First-principles data

| compound | theory | remark | GB energy [J/m^2] |
|---|---|---|---|
| asymmetric 21.8° tilt grain boundary about [0001], (5 -8 3 0)/(1 -1 0 0) in hcp Ru | r2SCAN | not checked against measurements | 2.06 |
| Σ19 (331)[1-10] symmetric tilt grain boundary in rock-salt TiC | PBEsol | not checked against measurements | 2.072 |
| bcc W grain boundary (symmetric tilt, Σ19, GB plane (331), rotation axis [1-10]) | RPBE | the same calculation in r2SCAN missed its lab check | 2.492 |
| the Σ99 (557)[1-10] symmetric tilt grain boundary in fcc Cu | RPBE | the same calculation in r2SCAN missed its lab check; a lower structure may exist; may depend on the cell's size | 0.524 |